At the transition-state theory on HSE06-D3(BJ)//r²SCAN+rVV10 level, the reaction PH2* → PH* + H* (decomposition of an adsorbed fragment; the group's H moves to a surface Si atom that is two bonds from its site, and its P atom bonds to a surface Si atom that is bonded to its site) at the two atoms of one dimer (Si-PH2 and Si-H) on otherwise clean Si(001)-2×1 with its in-plane lattice constant strained by +1.5% (cell cross-section 2.44 nm² parallel to the surface) (remark: r2SCAN+rVV10 missed its lab check on barriers; a bare dimer is flat rather than buckled in some state; a spin crossing wasn't calculated; on this stretched face a flat dimer may be lower) shows a log10 of the rate constant of crossing the barrier in s⁻¹ (400 °C) of 5.5, a log10 of the rate constant of crossing the barrier in s⁻¹ (600 °C) of 7.1, a log10 of the rate constant of crossing the barrier in s⁻¹ (800 °C) of 8.1 and a log10 of the rate constant of crossing the barrier in s⁻¹ (1000 °C) of 8.8. At the transition-state theory on HSE06-D3(BJ)//r²SCAN+rVV10 level, the etch step (*O)2SiF2 + HF(g) + HF(g) → (*O)SiF3 + *OH + HF(g) (HF breaking the Si-O back bond, with a second HF as the proton's relay; once the site has reacted with 1 HF) on amorphous SiO₂ with an OH coverage of 4.1 nm⁻² (Si site, starting bonds (Å): F 1.57, F 1.58, O 1.59, O 1.61, cell 1.45 nm²) (remark: r2SCAN+rVV10 missed its lab check on barriers; one patch of a glass that a learned potential made; one site of one small amorphous model; the surface is metastable, as it has a lower form) shows a log10 of the rate constant of crossing the barrier in s⁻¹ (from the adsorbed state, 25 °C) of -9.9, a log10 of the rate constant of crossing the barrier in s⁻¹ (from the adsorbed state, 250 °C) of -0.9 and a log10 of the rate constant of crossing the barrier in s⁻¹ (from the adsorbed state, 600 °C) of 3.8. According to transition-state theory on rev-vdW-DF2//r²SCAN+rVV10, the reaction SiH2* → SiH* + H* (decomposition of an adsorbed fragment; the group's H moves to a surface Si atom that is two bonds from its site) bridging the two atoms of one dimer (Si and Si) on otherwise uncovered Si₀.₅Ge₀.₅(001)-2×1, commensurate with the silicon lattice at −2.0% strain (cell cross-section 2.36 nm² parallel to the surface) (remark: r2SCAN+rVV10 missed its lab check on barriers; one random arrangement of the alloy) has a log10 of the rate constant of crossing the barrier in s⁻¹ (400 °C) of 5.8, a log10 of the rate constant of crossing the barrier in s⁻¹ (600 °C) of 7.4, a log10 of the rate constant of crossing the barrier in s⁻¹ (800 °C) of 8.5 and a log10 of the rate constant of crossing the barrier in s⁻¹ (1000 °C) of 9.2. At the transition-state theory on RPBE//r²SCAN+rVV10 level, the ligand transfer O* + SiF4 → O-SiF3* + F*, which hands F to a top Ga atom (originally bonded to 3 O) on adsorbate-free β-Ga₂O₃(010) (simulation cell with a 1.37 nm² cross-section parallel to the surface) (remark: not checked against measurements; a higher saddle may lie on the way; the saddle covers only a later part of the step; the surface is metastable, as it has a lower form) shows a log10 of the rate constant of crossing the barrier in s⁻¹ (from the adsorbed state, 150 °C) of 12.0. According to transition-state theory on HSE06-D3(BJ)//r²SCAN+rVV10, the reaction Al (adatom) + Si (top layer) → Al (top layer) + Si (adatom) (an adatom's exchange into the top layer) on clean Si(001)-2×1, strained by +1.5% in its plane (2.44 nm² cell) (remark: not checked against measurements; a bare dimer is flat rather than buckled in some state; a higher saddle may lie on the way; its electronic state is in doubt; on this stretched face a flat dimer may be lower) has a log10 of the rate constant of crossing the barrier in s⁻¹ (400 °C) of 5.1, a log10 of the rate constant of crossing the barrier in s⁻¹ (600 °C) of 6.9, a log10 of the rate constant of crossing the barrier in s⁻¹ (800 °C) of 8.0 and a log10 of the rate constant of crossing the barrier in s⁻¹ (1000 °C) of 8.8. According to transition-state theory on ωB97M-V//r²SCAN+rVV10, the reaction O-H* + O-GaMe2* → (O)2GaMe* + CH4 (later ligand exchange; following O-H* + GaMe3 → O-GaMe2* + CH4; the grafted Ga is bonded to one O and one OH of the surface) on hydroxyl-covered α-Al₂O₃(0001) surface bearing 15.3 bridging OH groups nm⁻² (cell cross-section 1.37 nm² parallel to the surface) (remark: r2SCAN+rVV10 missed its lab check on barriers) has a log10 of the rate constant of crossing the barrier in s⁻¹ (100 °C) of -5.0, a log10 of the rate constant of crossing the barrier in s⁻¹ (200 °C) of -1.1, a log10 of the rate constant of crossing the barrier in s⁻¹ (300 °C) of 1.4 and a log10 of the rate constant of crossing the barrier in s⁻¹ (400 °C) of 3.2. According to transition-state theory on r²SCAN+rVV10, the reaction C (second layer) + Si (top layer) → C (top layer) + Si (second layer) (direct exchange between the top two layers; the two bonded atoms swap places directly, with no adatom or vacancy to help) on strained Si(001)-2x1:H (+1.5% in-plane, negative for compression) (cell cross-section 2.44 nm² parallel to the surface) (remark: not checked against measurements) has a log10 of the rate constant of crossing the barrier in s⁻¹ (400 °C) of -8.3, a log10 of the rate constant of crossing the barrier in s⁻¹ (600 °C) of -3.3, a log10 of the rate constant of crossing the barrier in s⁻¹ (800 °C) of -0.1 and a log10 of the rate constant of crossing the barrier in s⁻¹ (1000 °C) of 2.0. According to transition-state theory on rev-vdW-DF2//r²SCAN+rVV10, the ligand transfer F* + AlCl(CH3)2 → CH3* + AlFCl(CH3), which hands CH3 to a top Zn atom (originally bonded to 4 F and 1 O) on fluorinated wurtzite ZnO(10-10), with 11.9 F per nm² (1.34 nm² cell) (remark: r2SCAN+rVV10 missed its lab check on barriers; a higher saddle may lie on the way; a lower path may exist; the products lie above the transition state; the surface is metastable, as it has a lower form) has a log10 of the rate constant of crossing the barrier in s⁻¹ (from the adsorbed state, 150 °C) of 0.7, a log10 of the rate constant of crossing the barrier in s⁻¹ (from the adsorbed state, 250 °C) of 3.0 and a log10 of the rate constant of crossing the barrier in s⁻¹ (from the adsorbed state, 350 °C) of 4.5. According to transition-state theory on RPBE//r²SCAN+rVV10, the reaction MoO2Cl* → MoO2* + Cl* (further dissociation; following MoO2Cl2 → MoO2Cl* + Cl*; the grafted Mo is bonded to three Ge of the surface) on bare Ge(100) with asymmetric dimers in a p(2×2) arrangement (cell cross-section 1.28 nm² parallel to the surface) (remark: not checked against measurements; a lower path may exist) has a log10 of the rate constant of crossing the barrier in s⁻¹ (100 °C) of -8.2, a log10 of the rate constant of crossing the barrier in s⁻¹ (200 °C) of -3.9, a log10 of the rate constant of crossing the barrier in s⁻¹ (300 °C) of -1.1 and a log10 of the rate constant of crossing the barrier in s⁻¹ (400 °C) of 0.9. According to transition-state theory on HSE06-D3(BJ)//r²SCAN+rVV10, the reaction CH3* + H* → CH4(g) (recombinative desorption) at two neighbouring top atoms (Ga-CH3 and Ga-H) on +3.0% in-plane-strained GaN(0001) surface covered with H apart from the reacting site (3/4 ML H, 1.11 nm² supercell) (remark: r2SCAN+rVV10 missed its lab check on barriers) has a log10 of the rate constant of crossing the barrier in s⁻¹ (700 °C) of -0.4, a log10 of the rate constant of crossing the barrier in s⁻¹ (900 °C) of 1.9 and a log10 of the rate constant of crossing the barrier in s⁻¹ (1100 °C) of 3.5. At the transition-state theory on HSE06-D3(BJ)//r²SCAN+rVV10 level, the reaction O-H* + O-Ti(OiPr)3* → (O)2Ti(OiPr)2* + iPrOH (later ligand exchange; following O-H* + Ti(OiPr)4 → O-Ti(OiPr)3* + iPrOH; the grafted Ti is bonded to one O and one OH of the surface) on anatase TiO₂(001) surface hydroxylated with 4.7 singly coordinated (terminal) OH per nm² (cell cross-section 1.28 nm² parallel to the surface) (remark: r2SCAN+rVV10 missed its lab check on barriers; the products lie above the transition state) shows a log10 of the rate constant of crossing the barrier in s⁻¹ (100 °C) of 11.7, a log10 of the rate constant of crossing the barrier in s⁻¹ (200 °C) of 12.0 and a log10 of the rate constant of crossing the barrier in s⁻¹ (300 °C) of 12.1. According to transition-state theory on ωB97M-V//r²SCAN+rVV10, the ligand transfer F* + AlCl(CH3)2 → CH3* + AlFCl(CH3), which hands CH3 to a top Hf atom (originally bonded to 6 F) on HfOF₂ in amorphous form (simulation cell with a 1.39 nm² cross-section parallel to the surface) (remark: r2SCAN+rVV10 missed its lab check on barriers; a higher saddle may lie on the way; a lower path may exist; one site of one small amorphous model; the barrier may be largely the molecule's release from another site; the products lie above the transition state) has a log10 of the rate constant of crossing the barrier in s⁻¹ (from the adsorbed state, 150 °C) of -2.9, a log10 of the rate constant of crossing the barrier in s⁻¹ (from the adsorbed state, 250 °C) of -0.1 and a log10 of the rate constant of crossing the barrier in s⁻¹ (from the adsorbed state, 350 °C) of 1.8. According to transition-state theory on HSE06-D3(BJ)//r²SCAN+rVV10, the reaction Si (adatom) + Ga (top layer) → Si (top layer) + Ga (adatom) (an adatom's exchange into the top layer) on clean GaAs(110) (1.35 nm² cell) (remark: not checked against measurements) has a log10 of the rate constant of crossing the barrier in s⁻¹ (400 °C) of 6.3, a log10 of the rate constant of crossing the barrier in s⁻¹ (550 °C) of 7.5 and a log10 of the rate constant of crossing the barrier in s⁻¹ (700 °C) of 8.3. At the transition-state theory on HSE06-D3(BJ)//r²SCAN+rVV10 level, the reaction Ga(CH3)3(g) → Ga(CH3)2* + CH3* (dissociative adsorption; Ga(CH3)2 goes to the N rest atom and CH3 to the Al adatom) at an adatom and the nearest rest atom (bare Al and bare N) on clean AlN(000-1)-2×2 with Al adatoms (1.00 nm² cell) (remark: r2SCAN+rVV10 missed its lab check on barriers) shows a log10 of the rate constant of crossing the barrier in s⁻¹ (from the adsorbed state, 1100 °C) of 12.5, a log10 of the rate constant of crossing the barrier in s⁻¹ (from the adsorbed state, 1350 °C) of 12.6 and a log10 of the rate constant of crossing the barrier in s⁻¹ (from the adsorbed state, 1600 °C) of 12.7. At the transition-state theory on r²SCAN+rVV10 level, the reaction Sc (adatom) + Ga (top layer) → Sc (top layer) + Ga (adatom) (an adatom's exchange into the top layer) on GaN(112̄0) clean surface (cell cross-section 1.14 nm² parallel to the surface) (remark: not checked against measurements) shows a log10 of the rate constant of crossing the barrier in s⁻¹ (from an intermediate, 700 °C) of 11.5, a log10 of the rate constant of crossing the barrier in s⁻¹ (from an intermediate, 900 °C) of 11.7 and a log10 of the rate constant of crossing the barrier in s⁻¹ (from an intermediate, 1100 °C) of 11.8. At the transition-state theory on ωB97M-V//r²SCAN+rVV10 level, the ligand transfer F* + AlCl2(CH3) → Cl* + AlFCl(CH3), which hands Cl to the added Al atom (originally bonded to 5 F) on α-AlF₃(011̄2) plus one AlF₃ unit (simulation cell with a 1.92 nm² cross-section parallel to the surface) (remark: r2SCAN+rVV10 missed its lab check on barriers; a higher saddle may lie on the way; a lower path may exist; the barrier may be largely the molecule's release from another site) shows a log10 of the rate constant of crossing the barrier in s⁻¹ (from the adsorbed state, 150 °C) of -20.9, a log10 of the rate constant of crossing the barrier in s⁻¹ (from the adsorbed state, 250 °C) of -14.3 and a log10 of the rate constant of crossing the barrier in s⁻¹ (from the adsorbed state, 350 °C) of -9.8. According to transition-state theory on ωB97M-V//r²SCAN+rVV10, the reaction O-HfCl3* + H2O → O-HfCl2(OH)* + HCl (co-reactant's ligand exchange; following O-H* + HfCl4 → O-HfCl3* + HCl; the grafted Hf is bonded to one O and two OH of the surface) on hydroxylated hexagonal La2O3(0001), with 10.0 OH per nm² (1.20 nm² cell) (remark: r2SCAN+rVV10 missed its lab check on barriers; a higher saddle may lie on the way; a lower path may exist; the barrier may be largely the molecule's release from another site) has a log10 of the rate constant of crossing the barrier in s⁻¹ (from the adsorbed state, 400 °C) of -1.1. At the transition-state theory on RPBE//r²SCAN+rVV10 level, the reaction O-Hf(NMe2)3* + H2O → O-Hf(NMe2)2(OH)* + HNMe2 (co-reactant's ligand exchange; following O-H* + Hf(NMe2)4 → O-Hf(NMe2)3* + HNMe2; the grafted Hf is bonded to two O of the surface) on hydroxylated m-ZrO₂(1̄11), OH_br density = 4.5 nm⁻² (br = bridging) (cell cross-section 1.33 nm² parallel to the surface) (remark: r2SCAN+rVV10 missed its lab check on barriers; the barrier may be largely the molecule's release from another site) shows a log10 of the rate constant of crossing the barrier in s⁻¹ (from the adsorbed state, 400 °C) of 5.0. At the transition-state theory on r²SCAN+rVV10 level, the etch step *AlF + *F → AlF2(g) (the Al is an adatom, and takes F from the terrace) on RuAl(110) with 9.0 F per nm² on its terrace (1.00 nm² cell) (remark: not checked against measurements; r2SCAN+rVV10's magnetism here may be an artefact; the products lie above the transition state) shows a log10 of the rate constant of crossing the barrier in s⁻¹ (from the start of the path, 25 °C) of 11.1, a log10 of the rate constant of crossing the barrier in s⁻¹ (from the start of the path, 250 °C) of 11.8 and a log10 of the rate constant of crossing the barrier in s⁻¹ (from the start of the path, 600 °C) of 12.2. At the transition-state theory on rev-vdW-DF2//r²SCAN+rVV10 level, the ligand transfer O* + Hacac → O-H* + acac*, which hands acac to a top Mo atom (originally bonded to 6 O) on bare α-MoO3(010) (1.29 nm² cell) (remark: not checked against measurements; the slab may be too thin) shows a log10 of the rate constant of crossing the barrier in s⁻¹ (from the adsorbed state, 150 °C) of 0.6, a log10 of the rate constant of crossing the barrier in s⁻¹ (from the adsorbed state, 250 °C) of 2.8 and a log10 of the rate constant of crossing the barrier in s⁻¹ (from the adsorbed state, 350 °C) of 4.4. According to transition-state theory on rev-vdW-DF2//r²SCAN+rVV10, the reaction Mg(C5H5)2(g) + H* → MgC5H5* + C5H6(g) (exchange with a surface group; the molecule's C atom bonds to the surface group's H atom, and the rest of the molecule stays on the surface) at a surface Ga atom on In₀.₂₅Ga₀.₇₅N(0001) with adsorbed H (3/4 ML H, 1.11 nm² supercell) (remark: not checked against measurements; one random arrangement of the alloy; the products lie above the transition state) has a log10 of the rate constant of crossing the barrier in s⁻¹ (from an intermediate, 700 °C) of 7.8, a log10 of the rate constant of crossing the barrier in s⁻¹ (from an intermediate, 900 °C) of 8.8 and a log10 of the rate constant of crossing the barrier in s⁻¹ (from an intermediate, 1100 °C) of 9.4. According to transition-state theory on RPBE//r²SCAN+rVV10, the etch step *RuOF2 + *F → RuOF3(g) (the Ru is an adatom, and takes F from the terrace) on Ru(0001) bearing 1.0 terrace F per nm² (simulation cell with a 1.01 nm² cross-section parallel to the surface) (remark: not checked against measurements; a structure isn't fully relaxed; its electronic state is in doubt; the products lie above the transition state) has a log10 of the rate constant of crossing the barrier in s⁻¹ (25 °C) of 2.8, a log10 of the rate constant of crossing the barrier in s⁻¹ (250 °C) of 6.9 and a log10 of the rate constant of crossing the barrier in s⁻¹ (600 °C) of 9.0. At the transition-state theory on RPBE//r²SCAN+rVV10 level, the reaction Cl* + H* → HCl(g) (recombinative desorption) at the two atoms of one dimer (Ge-Cl and Sn-H) on otherwise H-passivated Ge(001)-2×1 surface (cell cross-section 2.56 nm² parallel to the surface) (remark: r2SCAN+rVV10 missed its lab check on barriers; the products lie above the transition state) shows a log10 of the rate constant of crossing the barrier in s⁻¹ (300 °C) of 1.8, a log10 of the rate constant of crossing the barrier in s⁻¹ (400 °C) of 3.5 and a log10 of the rate constant of crossing the barrier in s⁻¹ (500 °C) of 4.7. According to transition-state theory on RPBE//r²SCAN+rVV10, the etch step *WO + *F → WOF(g) (the W is an adatom, and takes F from the terrace) on W(110) bearing 3.5 terrace F per nm² (simulation cell with a 1.13 nm² cross-section parallel to the surface) (remark: not checked against measurements; a higher saddle may lie on the way; the products lie above the transition state; the saddle may be that of another motion) has a log10 of the rate constant of crossing the barrier in s⁻¹ (25 °C) of 8.4, a log10 of the rate constant of crossing the barrier in s⁻¹ (250 °C) of 10.3 and a log10 of the rate constant of crossing the barrier in s⁻¹ (600 °C) of 11.3.